Calculated properties

Within optB88-vdW, TaMo$_8$ in I4/mmm is found to have a N(E) within ~0.2 eV of E$_F$ of 0.547 states/eV per atom.